At the HISS+SOC level, Al5Co2Ta in I4/mmm, No. 139 (external pressure of 3 GPa) shows a mean density of states in a window of roughly ±0.2 eV centred on E_F of 0.099 states/eV per atom.

At the PBEsol level, NiAs-type SV in P63/mmc, No. 194 (external pressure of 2.5 GPa) shows a mean density of states in a window of roughly ±0.2 eV centred on E_F of 0.697 states/eV per atom and an average Fermi velocity of 3.856 10⁵ m/s.

At the HISS level, NbNiSi3 in Cmmm, No. 65 (ε_[001] = +0.8%, uniaxial) shows a mean density of states in a window of roughly ±0.2 eV centred on E_F of 0.376 states/eV per atom, a strain energy per atom of 0.646 meV atom⁻¹ and a longitudinal stress in uniaxial tension (+) or compression (−) of 1.942 GPa.

According to rMS-RPBEl, Pt4S in P-421c, No. 114 has a mean density of states in a window of roughly ±0.2 eV centred on E_F of 0.494 states/eV per atom.